{"compound": "Na2LiTlP2O7", "space_group": "C2221", "system": "(001) surface", "method": "r²SCAN+rVV10", "semi-local DFT ionization potential (IP) [eV]": 5.53, "electron affinity Eea calculated with a semilocal XC functional [eV]": 0.99}